First-principles data

We ran transition-state theory on ωB97M-V//PBE0-D3(BJ) on the gas-phase reaction MoOCl4 + H2O → MoOCl3(OH) + HCl (remark: not checked against measurements; the barrier from the reactants' complex may be much higher) and found that its common logarithm of the pseudo-unimolecular rate constant in s⁻¹ at 200 °C with the co-reactant at 100 Pa is -0.3, its common logarithm of the pseudo-unimolecular rate constant in s⁻¹ at 300 °C with the co-reactant at 100 Pa is 0.2 and its common logarithm of the pseudo-unimolecular rate constant in s⁻¹ at 400 °C with the co-reactant at 100 Pa is 0.6.